First-principles data

## Hf2ZrPdNiCuAl3 (space group Pm)
PBEsol results
density of states within about 0.4 eV of the Fermi level: 0.591 states/eV per atom
energy of mixing from Zr3PdNiCuAl3 and Hf3PdNiCuAl3 in the P-6 structure: -0.567 meV/atom

## orthorhombic W3Ti5Si8 (space group Pmm2), neutral Si vacancy defect (VSi) (site 2 of 4), 32-atom cell, from the pure elements
r2SCAN+D3(BJ) results
formation energy: 2.58 eV

## monoclinic CaCu2SiSe3Te (space group Cm)
r2SCAN results
hole mass (harmonic mean over directions): 0.555 m_e

## PtAg3, slab cut parallel to the (11-20) plane, about 8 Å thick ({110} on the underlying cubic axes)
HSEsol results
remark: doubtful
density of states within about 0.2 eV of the Fermi level: 0.289 states/eV per atom

## YTiGe (space group I4/mmm), (100) surface, 4.0 Å film
HSE06 results
net magnetic moment: 0.67 μB per atom

## Zn6S2Se3Te (space group P-4m2), neutral Zn vacancy (site 2 of 3), 24-atom cell, from the pure elements
WC results
remark: doubtful: it includes the strain energy of another functional's geometry
formation energy: 2.02 eV

## Mg2Rh3Ge2 (space group R-3m), (10-11) surface, 7.2 Å film
WC results
work function: 4.10 eV

## Pt4GaSi (space group P4/mmm), neutral Si-on-Pt antisite, 24-atom cell
HISS results
density of states within about 0.4 eV of the Fermi level: 0.255 states/eV per atom

## monoclinic Ag4Hf2S4TeSe (space group Cm)
HSE06 results
formation energy: -0.82 eV per atom

## ScZrBi (space group I4/mmm), neutral Bi interstitial, 30-atom cell
BEEF-vdW results
density of states within about 0.4 eV of the Fermi level: 0.810 states/eV per atom

## hexagonal NaGeSb (space group P6_3mc)
PBEsol results
lowest optical phonon at the zone centre (negative if imaginary): 32.38 cm⁻¹

## Th2NBiO (space group I-4m2)
MACE-MPA-0 (machine-learned potential) results
lowest optical phonon at the zone centre (negative if imaginary): 70.69 cm⁻¹